First-principles data

ordered Hf0.5Ti0.5O2 in C2/m by PET-MAD-S 1.6 (machine-learned potential) => volume 12.8 Å³ per atom